Computed values

## Sr6ZnIn [Cmmm]
BEEF-vdW results
V/N: 44 Å³ per atom

## orthorhombic CuFe<sub>2</sub>Ca<sub>3</sub>O<sub>8</sub> [Pmmm]
r2SCAN results
D<sub>calc</sub>: 4.448 g cm⁻³
⟨d<sub>NN</sub>⟩: 2.015 Å
a-axis lattice constant: 3.657 Å
lattice constant b: 3.809 Å
c lattice constant: 11.35 Å
Ca-site bond distance averaged over the first neighbor shell: 2.639 Å

## MnCo2Pt8 [C2/m], -3% biaxial strain in the (100) plane, other dimensions held
PBEsol results
calculated band gap E<sub>g</sub>: 0.0 eV

## orthorhombic NiMo<sub>5</sub>Nb<sub>6</sub> [Immm]
LDA results
N(E) within ~0.4 eV of E<sub>F</sub>: 0.748 states/eV per atom

## FeCo2Ni [P4/mmm]
vdW-DF-cx results
N(E) within ~0.2 eV of E<sub>F</sub>: 0.968 states/eV per atom
mean Fermi velocity ⟨v<sub>F</sub>⟩: 3.146 10⁵ m/s
spin polarization P close to the Fermi level: -49.80 %
maximum atom-resolved spin moment: 2.552 μB

## trigonal manganese(II) perrhenate (MnRe<sub>2</sub>O<sub>8</sub>) [P-3m1], (0001) plane strained biaxially by +1%
CAM-B3LYP results
remark: not the ground state
calculated band gap E<sub>g</sub>: 6.5 eV

## cubic NiW<sub>7</sub> [Im-3m]
PET-OMat-S (machine-learned potential) results
polycrystalline longitudinal sound velocity: 4.887 km s⁻¹
transverse sound velocity v<sub>t</sub> of the polycrystalline aggregate: 2.542 km s⁻¹
elastic-constant Debye temperature T<sub>D</sub>: 338.7 K

## orthorhombic PbCdLi<sub>2</sub>O<sub>4</sub> [Imma], Imma ordered phase, 62% dissimilar pairs
PBEsol+D3(BJ) results
N(E) within ~0.4 eV of E<sub>F</sub>: 0.391 states/eV per atom

## tetragonal Ta<sub>3</sub>Si [I-4]
HSE06 results
V/N: 17 Å³ per atom

## PdS2Br6 [P-1]
rSCAN results
remark: doubtful
electron effective mass: 1.37 m_e

## monoclinic SnPb<sub>2</sub>HgS<sub>4</sub> [C2/m]
PET-OMat-S (machine-learned potential) results
E<sub>f</sub>: -0.4 eV atom⁻¹

## monoclinic Cu<sub>3</sub>Ni<sub>2</sub>Ru [Pm], (010) plane strained biaxially by +1%
PBEsol results
N(E) within ~0.2 eV of E<sub>F</sub>: 1.093 states/eV per atom
energy relative to the unstrained structure: 2.857 meV/atom
average in-plane normal stress (+ tensile, − compressive): 3.841 GPa

## trigonal PtAg<sub>2</sub>F<sub>6</sub> [P-3m1]
SCAN results
lowest zone-centre optic mode frequency (negative when imaginary): -103.1 cm⁻¹

## rhombohedral Y<sub>4</sub>N<sub>3</sub> [R-3m]
WC results
calculated band gap E<sub>g</sub>: 0.0 eV

## tetragonal Pt<sub>2</sub>UGe<sub>2</sub> [P4/nmm]
LDA results
N(E) within ~0.2 eV of E<sub>F</sub>: 2.200 states/eV per atom
spin polarization P close to the Fermi level: 77.17 %
maximum atom-resolved spin moment: 1.984 μB

## monoclinic ordered WS<sub>1.5</sub>Se<sub>0.5</sub> [Cm], (100) plane strained biaxially by +2.4%
GFN1-xTB (tight binding) results
remark: doubtful: it relaxed to a cell whose proportions differ from the given one's by over 8%
reciprocal of the direction-averaged inverse hole effective mass: 0.557 m_e
energy relative to the unstrained structure: 13.71 meV/atom
average in-plane normal stress (+ tensile, − compressive): 5.102 GPa